Calculated properties

Within scalar-relativistic PBE0, an isolated neutral He–Be atom pair (lowest electronic state found, head-on collision, by centre-of-mass energy) (remark: not checked against measurements) is found to have a distance of closest approach r0 at E = 1000 eV of 0.0790 Å.
Within transition-state theory on rev-vdW-DF2//r2SCAN+rVV10, bis(cyclopentadienyl)dimethylhafnium adsorbed on a full inhibitor layer of aniline (bound by aniline + OH* → C6H6N* + H2O; 4.2 per nm²), less one molecule per cell, on amorphous HfO2 with 6.7 OH per nm² (1.19 nm² cell, gas at 10 Pa) (remark: not checked against measurements; one patch of a glass that a learned potential made; with estimated vibrations) is found to have a log10 of the equilibrium site occupancy (fraction of sites) by the intact molecule at 250 °C, neglecting reactions of -8.3.